{"formula": "ZnAg2La", "sg": "R-3m", "case": "neutral Zn-on-La antisite defect, periodic cell with 32 atoms", "xc": "HISS", "density of states N(E) averaged over approximately E_F ± 0.4 eV [states/eV per atom]": 0.478}
{"formula": "LaRuGe3", "sg": "I4mm", "case": "(100) surface, 6.6 Å film", "xc": "HSE03+SOC", "density of states N(E) averaged over approximately E_F ± 0.2 eV [states/eV per atom]": 0.408}
{"formula": "IrSc6As2", "sg": "P-62m", "xc": "PET-MAD-S 1.6 (machine-learned potential)", "Hill-averaged shear modulus G_H [GPa]": 40.76, "VRH Young's modulus [GPa]": 105.0, "elastic stiffness constant C11 [GPa]": 141.8, "elastic stiffness constant C12 [GPa]": 73.94, "elastic stiffness constant C13 [GPa]": 58.28, "elastic stiffness constant C33 [GPa]": 99.04}
{"formula": "W7Ti", "sg": "P-4m2", "case": "Ag-on-Ti substitution, 1-in-4 replacement", "xc": "r2SCAN", "substitution energy E_sub [eV]": 3.02}